First-principles data

Formula & Space group & System & Method & Remark & Electron affinity [eV] \\
\hline
monoclinic WMoS₂Te₂ & Cm & two-dimensional structure, 1L & PBE0@PBE & doubtful & 4.1 \\
germanium(001) surface & - & slab thickness 10.0 Å, H-passivated & DFT-LDA & - & 3.2 \\
rhombohedral SnSiGe₂(112̄0) surface & R3m & slab thickness 8.2 Å, H-passivated & GGA-PBEsol & - & 3.5 \\
monoclinic Bi₄S₃Te₃ & C2/m & two-dimensional structure, 1L & HSE & - & 4.9 \\
CdS & - & (110) film, about 15 Å thick, with Te for the outermost S & HSE06@PBE & - & 4.1 \\
orthorhombic CdPdO₂(110) surface & Pmna & film 7.0 angstroms in thickness & HSEsol & - & 4.6 \\
zinc-blende aluminium phosphide(110) surface & - & film 5.8 angstroms in thickness & r²SCAN & - & 5.1 \\
YTeF & P4/nmm & (100) surface, 12.2 Å film & GGA-PBE & - & 3.6 \\
Mg3ZnSe4 & R-3m & (11-20) surface, 3.8 Å film & GGA-PBEsol & - & 3.6 \\
tetragonal Cd₂ZnTe₃(100) surface & I4̄m2 & film 9.1 angstroms in thickness & GGA-PBE & - & 3.8 \\
GeSiCSn & P3m1 & (11-20) surface, 7.4 Å film & GGA-PBE & - & 4.3 \\
SnGeSe2 & - & sheet & GGA-PBEsol & doubtful & 3.7 \\